* ruthenium aluminide (Pm$\bar{3}$m), Cu diffusion by exchange with a vacancy, on the Ru sublattice, in a pair with one Ru vacancy: optB86b-vdW on r2SCAN geometries (remark: the same calculation in r2SCAN missed its lab check; an upper bound) activation energy of diffusion at a fixed vacancy concentration 2.13 eV